Simulation summary

Task: estimate the PBEsol result for the band of the Hf-O stretch of OH bonded to Hf and Mo (mixed with the skeletal bend at Mo bonded to Cl and four O; Hf-O stretch of O bonded to Hf and Mo; one mode per cell) at the reacting site after the step O-H* + MoO2Cl2 → O-MoO2Cl* + HCl on amorphous HfO2 with 6.7 OH per nm² (1.2 nm² cell) (remark: one small patch, and a learned potential made the glass; the product may have lower forms).
Answer: mean bond length ⟨r⟩ of the stretching bonds 2.266 Å

Task: estimate the HISS result for an O vacancy with added 2 H near the interface of SiO2 on Si(001) (model 2) (z = 0.2 Å into amorphous SiO2, with z = 0 at interface 1) (remark: one site in one model; one charge is only metastable; the same calculation in HSE06 missed its lab check).
Answer: energy of the +2/+1 charge transition level above the valence-band maximum of silicon -0.30 eV, energy of the +2/0 charge transition level above the valence-band maximum of silicon -0.96 eV and energy of the +1/0 charge transition level above the valence-band maximum of silicon -1.62 eV

Task: estimate the r2SCAN result for an O vacancy near the interface of orthorhombic Hf0.5Zr0.5O2(100) on amorphous Al2O3 (1.3 Å into the amorphous Al2O3 from interface 1, at a site bonded to 3 Al, Fermi level at the VBM of orthorhombic Hf0.5Zr0.5O2, against O2 molecules) (remark: one site in one model; includes a wider rearrangement of the stack; not converged with the cell's size; a lower structure may be missing; not checked against measurements).
Answer: defect formation energy in charge state +2 0.75 eV

Q: What does r²SCAN molecular dynamics give for one impact of a neutral 50 eV Ar atom on α-cristobalite SiO2(101) with 4.9 single silanols per nm², after adding 2.5 HCl per nm² (incident along the normal, on a line that passes 1.64 Å from O 0.3 Å below the top and 1.97 Å from H at the top, slab at 0 K, depths below the host's highest atom, negative above it) (remark: one trajectory, not a mean)?
A: The projectile kinetic energy at 437.8 fs is 0.46 eV.

Q: What does r2SCAN give for cleavage through a sheet of V on Mo sites in the (001) plane of MoSi2 (I4/mmm) (C11b structure, 2.44 V per nm² or 1 per 4 primitive cells of the plane, neutral cell, cut between atomic planes 1.33 Å apart, with Si outermost on both sides)?
A: The rigid decohesion energy at an opening of 0.25 Å is 0.389 J/m^2, the rigid decohesion energy at an opening of 0.45 Å is 1.005 J/m^2, the rigid decohesion energy at an opening of 0.58 Å is 1.450 J/m^2, the rigid decohesion energy at an opening of 0.65 Å is 1.691 J/m^2, the rigid decohesion energy at an opening of 0.9 Å is 2.513 J/m^2 and the rigid decohesion energy at an opening of 1.4 Å is 3.777 J/m^2.

Q: What does HSE06 on r²SCAN geometries give for an O atom (bonded to 2 In and 1 Zn; to 2 In and 2 Zn without the defect; 1.61 Å from the defect) at interstitial H (charge +1; as a hydroxyl; nearest metals Zn at 2.3 Å, In at 2.7 Å, Zn at 2.8 Å, In at 2.9 Å and Zn at 3.0 Å) in amorphous In-Zn-O with In:Zn = 1:2 (remark: such values missed their lab check; a learned potential made the glass; includes a lasting rearrangement of the glass)?
A: The oxygen-17 quadrupolar coupling C_Q is 3.64 MHz.

Task: estimate the harmonic transition-state theory on optB88-vdW//rev-vdW-DF2 result for the reaction AlH3(N(CH3)3)* → AlH3* + N(CH3)3* on Al/Rh-terminated RhAl(110) precovered with 15.8 Al per nm² (surface cell area 1.01 nm²) (remark: the same calculation in rev-vdW-DF2 missed its lab check on clean surfaces' barriers; the barrier may be too high, as the path starts above the reactants' lowest state; the surface itself rearranges; may be too fast, as any rise to the separated fragments isn't counted).
Answer: log₁₀ of the surface reaction probability per collision from the gas phase at 300 °C 0.0

Task: estimate the PBEsol on rescaled r²SCAN geometries result for an unsupported (100) film with a thickness of 0.9 nm, made of hafnium nitride (HfN) (Fm-3m, no. 225) (at 300 K, for charge transport in the [001] direction in a slab of 4 atomic planes) (remark: not checked against measurements).
Answer: Sharvin conductance per unit width 11.4 G₀/nm, G_ballistic/A 0.986 ×10¹⁵ S/m², Sharvin conductance per unit area relative to the bulk value 0.915 and CRTA conductivity divided by the bulk value at identical τ 0.739

Q: What does collision-limit rate theory on CCSD(T)//ωB97X-D3(BJ) give for the gas-phase formation of WH4Cl and HCl from WH3Cl2 and H2 by protonolysis (remark: the same calculation in ωB97M-V missed its lab check on rates; no saddle was found, and the real rate may be far lower; a second search found a slower path, over a saddle; strong spin-orbit coupling is left out)?
A: The common logarithm of an upper bound on the second-order rate coefficient in cm³ molecule⁻¹ s⁻¹ at 100 °C in the infinite-pressure limit is -27.8, the common logarithm of an upper bound on the second-order rate coefficient in cm³ molecule⁻¹ s⁻¹ at 200 °C in the infinite-pressure limit is -23.5, the common logarithm of an upper bound on the second-order rate coefficient in cm³ molecule⁻¹ s⁻¹ at 300 °C in the infinite-pressure limit is -20.8 and the common logarithm of an upper bound on the second-order rate coefficient in cm³ molecule⁻¹ s⁻¹ at 400 °C in the infinite-pressure limit is -18.8.

Task: estimate the harmonic transition-state theory on optB88-vdW//rev-vdW-DF2 result for the reaction Sc(CH3C(O)CHC(CH2)O)(acac)2* → Sc(acac)2* + CH3C(O)CHC(CH2)O* on Sc/Si-terminated ScSi(010) (axes c < a < b) (acac: acetylacetonate) (remark: the same calculation in rev-vdW-DF2 missed its lab check on barriers; the saddle has no imaginary mode on a rigid slab).
Answer: lg(k_fwd/s⁻¹) at 200 °C 4.1, lg(k_fwd/s⁻¹) at 300 °C 5.6, lg(k_fwd/s⁻¹) at 400 °C 6.7 and log10 of the site-normalized backward rate constant in s⁻¹ at unit coverages, 300 °C -1.9

Task: estimate the HSE06 ΔSCF on r²SCAN+rVV10 geometries result for a surface O atom (bonded to H and 3 La, and to Hf of the adsorbate; donating an H bond to O; 0.1 Å below the adsorbate-free surface's top heavy atom) beside the adsorbed product of the step O-Hf(NMe2)3* + H2O → O-Hf(NMe2)2(OH)* + HNMe2 (earlier: Hf(NMe2)4 binds at O-H and loses NMe2 as HNMe2) on hydroxylated h-La2O3(0001) with 10.0 OH nm⁻² (surface concentration Γ = 0.83 nm⁻²) (remark: its lab check passed, but had no case like this; one of several forms of this termination; the surface is metastable, as it has a lower form; the substrate's O line converged slowly; the product may have lower forms; a little less sure, as it converged slowly).
Answer: O 1s core-level shift with respect to the substrate line 2.20 eV

Q: What does HSE06 give for the boron-carbon pair (B_Al–C_N) in aluminum nitride (AlN) (charge 0, spin 1/2, about C1 symmetry, nucleus: N with 1 B at 1.66 Å and 3 Al at 1.91 to 1.92 Å, 2.66 Å from the atom with the most spin)?
A: The ¹⁴N principal hyperfine coupling constant (smallest in magnitude) is 5.65 MHz, the principal component of A(¹⁴N) with the second-largest magnitude is 5.73 MHz, the principal ¹⁴N hyperfine coupling constant of largest magnitude is 11.9 MHz and the core polarisation term of the ¹⁴N isotropic HFCC is -1.85 MHz.

Q: What does RPBE give for the RuAl(110)-supported Co_4 cluster (bare support) (unreacted with the surface) (remark: the same calculation in r2SCAN+rVV10 missed its lab check; a larger cell may hold a lower, longer shape)?
A: The energy of the heaped or upright form relative to the flat-lying form is 1.11 eV.

Q: What does r²SCAN+rVV10//rev-vdW-DF2 give for surface Al–CH3CH(CH2)CH3 bond scission, Al(CH3CH(CH2)CH3)3Cl* → Al(CH3CH(CH2)CH3)2Cl* + CH3CH(CH2)CH3*, on the Al-terminated (110) surface of D023 ZrAl3 (remark: the same calculation in rev-vdW-DF2 missed its lab check; the barrier may be too low, as DFT didn't follow the whole path)?
A: The reaction barrier measured from the adsorbed reactant is 0.44 eV.

Task: estimate the HISS result for a gallium dangling bond back-bonded to three nitrogen atoms near the interface of SiO2 on polar GaN faces (0.7 Å into the GaN from interface 1, the Ga face, (0001), of GaN against SiO2, total charge 0, reaction: Ga• + HCl → Ga-Cl + H) (remark: one path at one site in one model; the released atom ends up bonded, not free; an end point may not be fully relaxed; the path dips below its start; not checked against measurements).
Answer: reaction energy, ΔE 0.52 eV

Task: estimate the optB88-vdW//rev-vdW-DF2 result for the decomposition of surface-bound HCOOH to surface-bound COOH and H on Ru(0001) with 2.9 coadsorbed CH2CHCH2 per nm² (surface cell area 1.02 nm²) (remark: the same calculation in rev-vdW-DF2 missed its lab check on clean surfaces' barriers; any barrier to entering the layer is left out).
Answer: saddle-point energy with respect to the gaseous reactant -0.30 eV